FeCdIn5 intermetallic in Ama2; r2SCAN; density 7.669 g/cm³; mean distance to the nearest neighbour 2.828 Å; lattice constant a 9.692 Å; lattice constant b 7.571 Å; lattice constant c 8.762 Å; mean distance from the In site to its 11 nearest neighbours 3.193 Å
Ti2Ni4CdGa intermetallic in P4/mmm; r2SCAN; density 8.037 g/cm³; mean distance to the nearest neighbour 2.550 Å; lattice constant a 4.196 Å; lattice constant c 6.016 Å; mean distance from the Cd site to its 14 nearest neighbours 2.791 Å
Mg4Nb2O9 (magnesium niobium oxide) in P6_3/m; HSE06; density 4.290 g/cm³; mean distance to the nearest neighbour 1.925 Å; lattice constant a 5.208 Å; lattice constant c 14.08 Å; mean distance from the Mg site to its first shell of neighbours 2.343 Å
Hf3TaAl2C2 (hafnium tantalum aluminum carbide) in P-3m1, P-3m1 ordered phase, 0% dissimilar pairs; r2SCAN; density 10.38 g/cm³; mean distance to the nearest neighbour 2.409 Å; lattice constant a 3.214 Å; lattice constant c 28.41 Å